| formula | symmetry | functional | crystal density [g/cm³] | decomposition energy ΔE<sub>d</sub> (compound minus competing phases) [meV atom⁻¹] | cohesive energy of the solid [eV atom⁻¹] | N(E<sub>F</sub>) [per eV per atom] |
|---|---|---|---|---|---|---|
| PdAuIn2 | Fm-3m | DFT-r2SCAN | 11.86 | 107 | 3.40 | 0.23 |